SiO2(101) (α-cristobalite, 4.9 single silanols/nm²), band of the O-H stretch of OH bonded to Si (the higher in wavenumber of 2 such; one mode per cell) at the reacting site after the step O-SiMe3* + Si2Cl6 → O-Si(SiCl3)Cl2* + SiMe3Cl (earlier: SiMe3(NMe2) binds at O-H and loses NMe2 as HNMe2; SiCl3 = trichlorosilyl), cell area 1.6 nm² / PBEsol (remark: the product may have lower forms) / mean length of the bonds involved in the stretch: 0.974 Å